DFT results

MACE-MPA-0+D3(BJ) (machine-learned potential) run on Cd2HgZn3Te6 (P3m1, no. 156) finished: elastic modulus C44 = 11.76 GPa, ν (Hill average) = 0.355, vL (polycrystal) = 3.272 km/s, shear sound speed (polycrystalline) = 1.549 km/s, Debye temperature (elastic) = 163.8 K
HSE12s run on Be2Cd3STe4 (Imm2, no. 44) finished: vL (polycrystal) = 3.867 km/s, shear sound speed (polycrystalline) = 2.086 km/s, Debye temperature (elastic) = 230.1 K
SevenNet-l3i5 (machine-learned potential) run on IrCo2Al2Ga (I4/mmm, no. 139) finished: shear sound speed (polycrystalline) = 2.593 km/s, Debye temperature (elastic) = 373.9 K
HSE06 run on HfPt2Au (I4/mmm, no. 139), -1% isotropic strain within the (001) plane (remark: without LO-TO splitting) finished: highest-frequency Γ mode without LO–TO splitting = 156 cm^-1
HSE06 run on CsRbCa2Bi2 (P4mm, no. 99) finished: computed minimum direct band gap = 1.580 eV, reciprocal of the direction-averaged inverse hole effective mass = 1.958 m0
r2SCAN run on ordered Al0.5Ga1.5Se3 (Cm, no. 8) finished: static dielectric constant ε0 = 7.7
r2SCAN run on ZnScS2 (R-3m, no. 166) finished: resistivity ρ at 300 K = 69.4 uOhm cm
LMBJ run on CaGa2O4 (P2_1/m, no. 11) (remark: doubtful) finished: reciprocal of the direction-averaged inverse hole effective mass = 2.250 m0
PBEsol run on PtGe2 (Pnnm, no. 58), lattice fixed to that of PtSi2 finished: λ = 0.402, electron mean free path at 300 K = 8.257 nm
r2SCAN run on In2Te (C2/m, no. 12), -4.5% isotropic strain within the (001) plane finished: V/N = 30.9 A^3/atom
PET-OMat-S (machine-learned potential) run on LaAg4Zn2 (I4/mmm) finished: G_VRH = 21.36 GPa, E_Hill = 58.79 GPa, elastic modulus C11 = 109.9 GPa, elastic modulus C12 = 82.91 GPa, elastic modulus C13 = 45.90 GPa, elastic modulus C33 = 144.3 GPa
PBEsol run on Zr2Mg3Ge (Pmm2, no. 25) (remark: without LO-TO splitting) finished: highest-frequency Γ mode without LO–TO splitting = 358 cm^-1
PET-MAD-S 1.6+D3(BJ) (machine-learned potential) run on Al2BP2As (P3m1, no. 156) finished: softest optical mode frequency at q = 0 (negative if unstable) = 100.6 cm^-1, average lattice thermal conductivity at 300 K = 61.46 W m-1 K-1, lattice thermal conductivity perpendicular to the c axis at 300 K = 66.01 W m-1 K-1, c-axis κ_lat at 300 K = 52.37 W m-1 K-1, average κL at 300 K (isotopically pure) = 61.88 W m-1 K-1
PBEsol run on CaLaIn4 (Imm2, no. 44) finished: electronic DOS in a window of about ±0.2 eV centered on the Fermi energy = 0.567 states/eV per atom, G_VRH = 25.60 GPa, E_Hill = 65.89 GPa, ν (Hill average) = 0.287, vL (polycrystal) = 3.612 km/s, shear sound speed (polycrystalline) = 1.974 km/s
vdW-DF3-opt2 run on CsRb2AgF4 (Imm2) (remark: doubtful: the cell and its end members may not have kept one structure) finished: alloy formation enthalpy from the Immm parent compounds Cs3AgF4 and Rb3AgF4 = 12.19 meV atom⁻¹
vdW-DF-C09 run on Ca2Ti3O8 (C2/m, no. 12), pressurized to 15 GPa finished: V/N = 11.1 A^3/atom
PBEsol+DMFT run on B19 NbPt, +5.4% shear deformation between [010] and [001] finished: computed bandgap = 0.00 eV; vs experiment: unstrained NbPt (phase not stated): band gap = 0 eV (a metal, no gap)
r2SCAN run on FrLuSe2 (R-3m, no. 166), +0.8% isotropic strain within the (10-10) plane finished: V/N = 32.4 A^3/atom
PBEsol run on Ba2LaSbO6 (Fm-3m, no. 225) finished: heat of formation = -2.67 eV per atom
SOGGA run on lithium niobite (LiNbO2), -1% isotropic strain within the (10-10) plane finished: computed minimum direct band gap = 1.583 eV
MACE-MPA-0 (machine-learned potential) run on LaNi2Ga (R-3m, no. 166) finished: G_VRH = 34.15 GPa, E_Hill = 90.21 GPa, elastic modulus C11 = 146.8 GPa, elastic modulus C12 = 63.30 GPa, elastic modulus C13 = 50.37 GPa, elastic modulus C33 = 135.9 GPa
r2SCAN run on HfNiGa (I4mm, no. 107) finished: softest optical mode frequency at q = 0 (negative if unstable) = 123.9 cm^-1, phonon-induced electrical resistivity parallel to the basal plane at 300 K = 52.57 uOhm cm, phonon-limited electrical resistivity ρc at 300 K = 53.54 uOhm cm, λ = 1.101, electron mean free path at 300 K = 2.224 nm
LDA run on SrLa (P-6m2, no. 187) finished: electronic DOS in a window of about ±0.2 eV centered on the Fermi energy = 1.675 states/eV per atom, mean carrier speed at the Fermi energy = 2.334 10⁵ m/s
r2SCAN run on Sn5Ge4Si3 (Cm, no. 8) (remark: without LO-TO splitting) finished: highest-frequency Γ mode without LO–TO splitting = 386 cm^-1